DFT results

Task: estimate the PBEsol result for cubic V12GeAs3 (Fm-3).
Answer: cell volume per atom 13 Å^3/atom

Q: What does PBEsol give for a neutral Pt vacancy defect (5-fold site) in tetragonal zirconium platinum nickel silicide (Zr2Pt3NiSi4) (P-4m2) (periodic cell with 40 atoms)?
A: The electronic density of states near the Fermi level (within about 0.4 eV) is 0.469 states/eV per atom.

Task: estimate the PET-OMat-S (machine-learned potential) result for the (110) surface of Y4RuCu3 (P4/mmm) (9.6 Å film).
Answer: surface energy σ 1.0 J m⁻²

Task: estimate the SOGGA11 result for an Ir dopant on a Ru site in tetragonal intermetallic NbRuNiAl (I-4m2) (1 of 8 replaced) (remark: doubtful: it includes the strain energy of another functional's geometry).
Answer: substitutional energy -0.5 eV

Task: estimate the PET-MAD-S 1.6 (machine-learned potential) result for neutral F in an interstitial position in orthorhombic GeSi7C7Sn (Pmm2) (32-site supercell, all Δμ = 0 relative to the elemental phases).
Answer: formation energy -0.7 eV

Q: What does r2SCAN give for a Sr dopant on a Ca site (13-fold site) in tetragonal calcium indium oxide (Ca4In2O) (I4_1/amd) (1 of 16 replaced)?
A: The a-axis length is 4.935 angstrom, the c-axis lattice parameter is 27.82 angstrom, the mean dopant–nearest-neighbour distance is 2.492 angstrom and the atomic volume change ΔΩ/Ω0 is 1.366 %.

Q: What does BEEF-vdW give for TaVPd10 (C2/m)?
A: The magnetic moment is 0.1 Bohr magnetons per atom.

Q: What does SevenNet-l3i5+D3(BJ) (machine-learned potential) give for MgCd2ZnS4 (R3m)?
A: The C44 is 13.25 GPa, the Voigt-Reuss-Hill Poisson ratio ν_VRH is 0.381, the polycrystalline longitudinal elastic wave velocity vl is 4.580 km/s, the transverse elastic wave velocity in the polycrystal is 2.007 km/s and the Debye characteristic temperature from elastic data is 237.4 K.

Q: What does PET-OMat-S+D3(BJ) (machine-learned potential) give for a sheet of Hf2SnS6 (P-31m) (1 layer)?
A: The energy of cleavage is 0.4 J m⁻².

Task: estimate the rev-vdW-DF2 result for neutral N in an interstitial position in hexagonal intermetallic PdAg (P-6m2) (periodic cell with 36 atoms).
Answer: electronic density of states near the Fermi level (within about 0.4 eV) 0.462 states/eV per atom

Task: estimate the r2SCAN result for a Se dopant on an I site (site 3 of 3) in triclinic Ba4PI5 (P-1) (1 of 15 replaced).
Answer: theoretical largest Eg near the Fermi energy 1.375 eV and theoretical E_LUMO − E_HOMO 0.622 eV

Task: estimate the HSE06+D3(BJ) result for monoclinic Hf5S8Se2 (C2/m).
Answer: theoretical lowest direct bandgap 1.826 eV and hole conductivity effective mass (directional harmonic mean) 0.424 mₑ

Task: estimate the HSE06 result for a F dopant on an O site (site 2 of 8) in monoclinic AlGa3SiO8 (Cm) (1 of 16 replaced).
Answer: theoretical largest Eg near the Fermi energy 4.336 eV and theoretical E_LUMO − E_HOMO 0.000 eV

Q: What does SOGGA give for a Sb dopant on a Se site in trigonal Zn7CdS7Se (P3m1) (1 of 4 replaced) (remark: doubtful: it includes the strain energy of another functional's geometry)?
A: The substitutional energy is 2.1 eV.

Q: What does PBEsol give for monoclinic yttrium lutetium bismuth oxide (YLuBi2O8) (C2)?
A: The theoretical electronic band gap is 0.6 eV.

Task: estimate the r2SCAN result for Cu substituting for Ni in HfPdNiAl (P63mc) (1 in 8).
Answer: a-axis length 4.171 angstrom, c-axis lattice parameter 8.285 angstrom, average of the 11 shortest interatomic distances from the doping site 2.716 angstrom and atomic volume change ΔΩ/Ω0 0.370 %

Q: What does AM05 give for a (110) film of intermetallic MnAu2Zn (thickness: approx. 9 Å)?
A: The vacuum work function is 4.5 eV.

Task: estimate the HISS result for a Li dopant on a Sn site in 1T-tin disulfide (16.7% Li doping) (remark: doubtful: the k-points may have missed a band edge, or a crossing of bands).
Answer: theoretical E_LUMO − E_HOMO 0.211 eV

Task: estimate the r²SCAN+D3(BJ) result for tetragonal intermetallic Mg2Y3Ag (P4/mmm).
Answer: electronic density of states near the Fermi level (within about 0.4 eV) 0.865 states/eV per atom

Q: What does r2SCAN give for the (110) face of cubic intermetallic TaRu2In (Fm-3m) (film 8.9 angstroms in thickness)?
A: The average nearest-neighbor distance is 2.615 angstrom, the slab thickness between the outermost nuclei is 7.543 angstrom and the minimum atomic pair distance r_min is 2.570 angstrom.

Task: estimate the mBJ result for a Ta dopant on an Al site in scandium aluminate perovskite (Pnma) (1 of 8 replaced).
Answer: theoretical largest Eg near the Fermi energy 4.034 eV and theoretical E_LUMO − E_HOMO 1.216 eV

Task: estimate the BLYP+D3(BJ) result for neutral Li in an interstitial position in rhombohedral cadmium selenide (CdSe) (R3m) (24-atom simulation cell, Se-rich chemical potentials) (remark: doubtful: it includes the strain energy of another functional's geometry).
Answer: formation energy -0.3 eV

Task: estimate the r2SCAN result for the (010) face of monoclinic intermetallic NiCu2Sn4 (C2/m) (film 8.2 angstroms in thickness).
Answer: average nearest-neighbor distance 2.551 angstrom, slab thickness between the outermost nuclei 6.441 angstrom and minimum atomic pair distance r_min 2.512 angstrom

Task: estimate the r2SCAN result for a Cs dopant on a Ba site (14-fold site) in orthorhombic barium phosphide (Ba5P4) (Cmce) (1 of 20 replaced).
Answer: a-axis length 16.71 angstrom, unit-cell edge length b 8.386 angstrom, c-axis lattice parameter 8.470 angstrom, average of the 14 shortest interatomic distances from the doping site 3.801 angstrom and atomic volume change ΔΩ/Ω0 0.232 %